Simulation summary

r²SCAN+rVV10 predicts that BiSb₂Se₄ (Cmcm, No. 63) has a Bi 6s contribution to N(EF) in states per eV per Bi atom of 0.010, a Bi 6p contribution to N(EF) in states per eV per Bi atom of 1.05, a Sb 5s contribution to N(EF) in states per eV per Sb atom of 0.024, a Sb 5p contribution to N(EF) in states per eV per Sb atom of 0.59 and a Se 4p contribution to N(EF) in states per eV per Se atom of 0.16.